1. NpN (Fm-3m), neutral Np vacancy, 32-atom cell, N-rich: PBEsol+D4 E_f 1.7 eV
2. Mg14CuAl (#187), neutral Al on the Mg site (Al(Mg)) (next to 2 Cu and 10 Mg), 48 atoms per supercell, pure elements as reference: LDA (remark: doubtful: it includes the strain energy of another functional's geometry) E_f -0.1 eV